Simulation summary

Task: estimate the r2SCAN on r2SCAN+rVV10 geometries result for a vacuum-separated Hf<sub>0.5</sub>Zr<sub>0.5</sub>O<sub>2</sub> (101) slab containing 6 cation planes and constructed from the tetragonal structure (space group P42/nmc) (indexed on a 3.6 × 3.6 × 5.2 Å cell, Hf and Zr in alternate planes, bare, doped with 1 Ta for Hf and 1 N for O per 45 Å² cell, dopants in the second cation layer) (remark: the same calculation in r2SCAN+rVV10 missed its lab check; the doped film is only metastable; the doped film is only metastable with the dopants in the middle).
Answer: segregation energy from the film's middle (negative if favorable) -0.393 eV per Ta